Computed values

| Compound | System | Theory | Remark | Potential energy with respect to the substrate at rest and the projectile at infinite separation [eV] |
|---|---|---|---|---|
| Si(100)-(2×1), with one F on each dimer atom | one impact of a neutral 25 eV Kr atom, incident along the normal, on a line that passes 1.31 Å from Si 2.5 Å below the top and 0.63 Å from Si 3.9 Å below the top, slab at 0 K, at the moment of the greatest force on the projectile | RPBE on r2SCAN geometries | not checked against measurements; one trajectory, not a mean | 10.82 |